With r2SCAN ΔSCF, we obtain for a Zn atom (neighbours O at 1.91, 2.09 and 2.09 Å; H at 1.60 Å; nearest metal Ga at 2.82 Å; 1.6 Å from the defect) at an O vacancy holding one H (charge -1; as H on metal; the missing O was bonded to 2 In and 1 Zn; nearest metals In at 1.8 Å, In at 1.8 Å, Zn at 2.0 Å, Ga at 3.0 Å and Ga at 3.4 Å) in amorphous InGaZnO4 cooled from the melt at 3 K/ps (remark: not checked against measurements; a learned potential made the glass; metals trap two of the electrons, and in HSE06 such forms are almost never as stable as charge +1; without the cell's charged background, about 0.2 eV higher per unit of positive charge) a core-level Zn 2p binding-energy shift (relative to its element's mean in the defect-free film) of 0.27 eV.